DFT results

Calculations on LaAsSe [C2/m] with HSE06 yield a calculated E_g^dir of 0.90 eV and a calculated E_g (with SOC) of 0.86 eV.

Calculations on ε-Fe3C with r2SCAN yield a net magnetic moment μ of 1.75 μ_B/atom. As measured, Fe3C (cementite, Pnma) has a saturation moment per atom of 1.2 μB (291 K, average per Fe atom at 18 C).

Calculations on Sc3AsO6 [P21/c] with r²SCAN+rVV10 yield a formation energy of -3.17 eV per atom.

Calculations on a Ba2NiAs2(130) slab [Cmcm] (NM calculation) with r2SCAN yield a surface energy per unit area of 0.45 J/m².

Calculations on ZnSnSb2 [R3m] (start: HSE06) with G0W0@HSE06 with spin-orbit coupling yield a G0W0 class margin of 0.25 eV.

With r²SCAN+U, we obtain for Lu2NiFeO6 [P2_1/c] a mass per unit volume of 8.73 g cm⁻³ and a density of states at the Fermi level of 0.126 per eV per atom.

Calculations on Li2V2P6O18·14H2O [P1] with r²SCAN+U yield a cell volume per atom of 9.2 Å³/atom.

Calculations on Mn2Co4Ga [P2_1/m] with r2SCAN yield a net magnetic moment μ of 1.96 μ_B/atom.

With r2SCAN, we obtain for Mo2CrB2 [P4/mbm] a net magnetic moment μ of 0.00 μ_B/atom.

Calculations on Mn8Al4B8PoO24S [P-42m] with r²SCAN+U yield a net magnetic moment μ of 0.00 μ_B/atom.

Calculations on CuSiO [C2] (no spin) with r2SCAN yield a formation energy of -1.47 eV per atom.

Calculations on RhIrAl2 [P4/mmm] with r2SCAN yield a mass per unit volume of 10.90 g cm⁻³, a formation energy ΔE_cp relative to the most competing phases of -1 meV per atom, a cohesive energy of the solid of 6.04 eV per atom and a density of states at the Fermi level of 0.26 per eV per atom.

Calculations on Mg3B18C2 [R-3m] with r2SCAN yield a formation energy of -0.05 eV per atom.

With r2SCAN, we obtain for KLaRuH6 [F-43m] a formation energy of -0.55 eV per atom.

Calculations on Li2Zn3P2H2 [P4_2/nmc] with r2SCAN yield a cell volume per atom of 16.0 Å³/atom.

Calculations on RbTl2Fe3O6 [P2_1] with HSE06 yield a calculated bandgap energy of 3.22 eV.

Calculations on CaGa2Te4 [P-3m1] with r2SCAN yield a mass per unit volume of 4.86 g cm⁻³, a cohesive energy of the solid of 3.16 eV per atom and a density of states at the Fermi level of 0.031 per eV per atom.

With r2SCAN, we obtain for Y4ZrSi [Cmcm] a mass per unit volume of 4.61 g cm⁻³, a formation energy ΔE_cp relative to the most competing phases of 134 meV per atom, a cohesive energy of the solid of 4.72 eV per atom and a density of states at the Fermi level of 0.76 per eV per atom.

Calculations on CuSO4 [Pnma] with r²SCAN+U yield a largest altermagnetic splitting between spin-up and spin-down bands of 0.15 eV, a mean altermagnetic spin-splitting energy ⟨ΔE⟩ of 0.023 eV and an E(lowest non-altermagnetic order) − E(lowest altermagnetic order) of 1.7 meV per magnetic atom.

With r2SCAN, we obtain for a K2Na2CdSbAs(11-20) slab [R3m] a surface energy per unit area of 0.28 J/m².

Calculations on NiWSiO6 [P312] with r²SCAN+U yield a cell volume per atom of 9.3 Å³/atom.

Calculations on Ti2SiN4 [Imma] with r2SCAN yield a mass per unit volume of 4.27 g cm⁻³, a formation energy ΔE_cp relative to the most competing phases of 114 meV per atom and a cohesive energy of the solid of 6.19 eV per atom.

Calculations on RuSb2Te4 [C2/m] (NM calculation) with r2SCAN yield a formation energy of -0.10 eV per atom.

Calculations on Mg2VO3 [P-3m1] with r²SCAN+U yield a cell volume per atom of 9.5 Å³/atom.